Within LDA, Ti2Cu3Ag3 in Pmm2 ((001) in-plane biaxial strain of +2.4%, no out-of-plane cell relaxation) is found to have an electronic DOS in a window of about ±0.2 eV centered on the Fermi energy of 0.758 states/eV per atom.
MoCo3 in P4/mmm was studied in LDA, where its electronic DOS in a window of about ±0.2 eV centered on the Fermi energy equals 1.188 states/eV per atom, its spin polarisation near the Fermi level equals -35.27 % and its maximum local spin moment equals 1.537 μ_B.
Within PBEsol, Mn3CuAl4 in Pmmm is found to have an electronic DOS in a window of about ±0.2 eV centered on the Fermi energy of 0.826 states/eV per atom, a spin polarisation near the Fermi level of -49.53 % and a maximum local spin moment of 1.932 μ_B.
Pd4Ge in P4/nbm (on the lattice of Au4Ge) was studied in optB88-vdW (remark: doubtful), where its electronic DOS in a window of about ±0.2 eV centered on the Fermi energy equals 0.478 states/eV per atom.
Within HSE12s, In3Se4 in R-3m (ε_[1-100] = -2.4%, uniaxial) is found to have an electronic DOS in a window of about ±0.2 eV centered on the Fermi energy of 0.151 states/eV per atom.
Within MS1, NbCo2NiSi5 in P3m1 is found to have an electronic DOS in a window of about ±0.2 eV centered on the Fermi energy of 0.224 states/eV per atom.
Within r²SCAN+rVV10, Pd6CuAl2 in Fmmm is found to have an electronic DOS in a window of about ±0.2 eV centered on the Fermi energy of 0.317 states/eV per atom.
Within N12-SX, MnP-type IrSi in Pnma (+4.5% uniaxial strain along [010]) is found to have an electronic DOS in a window of about ±0.2 eV centered on the Fermi energy of 0.394 states/eV per atom.